Simulation summary

* CaFeSnF$_{6}$ in P4$_{2}$nm: r2SCAN+U shifted to the HSE06 gap E$_{onset}$ (direct absorption, α = 1/μm) 4.19 eV, calculated absorption onset energy minus bandgap 0.17 eV, E$_{onset}$ (direct absorption, α = 10/μm) 4.94 eV, α$_{direct}$ at λ = 589 nm 0.00 per μm, theoretical maximum power conversion efficiency of a 0.5 μm thick solar cell from direct absorption 0.0 %
* Rb$_{2}$AsCl$_{5}$ in I4mm: r2SCAN+rVV10 shifted to the HSE06 gap E$_{onset}$ (direct absorption, α = 1/μm) 4.35 eV, calculated absorption onset energy minus bandgap 0.25 eV, E$_{onset}$ (direct absorption, α = 10/μm) 4.39 eV, α$_{direct}$ at λ = 589 nm 0.00 per μm, theoretical maximum power conversion efficiency of a 0.5 μm thick solar cell from direct absorption 0.0 %
* Pb2(CO3)F2 in Pbcn: r2SCAN shifted to the HSE06 gap E$_{onset}$ (direct absorption, α = 1/μm) 5.18 eV, calculated absorption onset energy minus bandgap 0.27 eV, E$_{onset}$ (direct absorption, α = 10/μm) 5.64 eV, α$_{direct}$ at λ = 589 nm 0.00 per μm, theoretical maximum power conversion efficiency of a 0.5 μm thick solar cell from direct absorption 0.0 %
* Fr2TcF7 in C2/c: r2SCAN shifted to the HSE06 gap E$_{onset}$ (direct absorption, α = 1/μm) 6.03 eV, calculated absorption onset energy minus bandgap 2.16 eV, E$_{onset}$ (direct absorption, α = 10/μm) 6.44 eV, α$_{direct}$ at λ = 589 nm 0.00 per μm, theoretical maximum power conversion efficiency of a 0.5 μm thick solar cell from direct absorption 0.0 %
* Er$_{2}$(C$_{2}$O$_{4}$)(HPO$_{3}$)$_{2}$·4H$_{2}$O in P$\bar{1}$: r2SCAN shifted to the HSE06 gap (remark: 4f levels left out) E$_{onset}$ (direct absorption, α = 1/μm) 5.70 eV, calculated absorption onset energy minus bandgap 0.08 eV, E$_{onset}$ (direct absorption, α = 10/μm) 6.43 eV, α$_{direct}$ at λ = 589 nm 0.00 per μm, theoretical maximum power conversion efficiency of a 0.5 μm thick solar cell from direct absorption 0.0 %
* C$_{15}$H$_{10}$Cl$_{2}$N$_{4}$O$_{2}$ in P$\bar{1}$: r2SCAN+rVV10 shifted to the HSE06 gap E$_{onset}$ (direct absorption, α = 1/μm) 3.60 eV, calculated absorption onset energy minus bandgap 0.00 eV, E$_{onset}$ (direct absorption, α = 10/μm) 4.24 eV, α$_{direct}$ at λ = 589 nm 0.00 per μm, theoretical maximum power conversion efficiency of a 0.5 μm thick solar cell from direct absorption 0.9 %
* Ba2AtBr3 in P-4m2: r2SCAN+rVV10 shifted to the HSE06 gap E$_{onset}$ (direct absorption, α = 1/μm) 4.98 eV, calculated absorption onset energy minus bandgap 0.35 eV, E$_{onset}$ (direct absorption, α = 10/μm) 5.42 eV, α$_{direct}$ at λ = 589 nm 0.00 per μm, theoretical maximum power conversion efficiency of a 0.5 μm thick solar cell from direct absorption 0.0 %
* C$_{13}$H$_{12}$S$_{2}$ in P2$_{1}$2$_{1}$2: r2SCAN+rVV10 shifted to the HSE06 gap E$_{onset}$ (direct absorption, α = 1/μm) 4.43 eV, calculated absorption onset energy minus bandgap 0.10 eV, E$_{onset}$ (direct absorption, α = 10/μm) 4.53 eV, α$_{direct}$ at λ = 589 nm 0.00 per μm, theoretical maximum power conversion efficiency of a 0.5 μm thick solar cell from direct absorption 0.0 %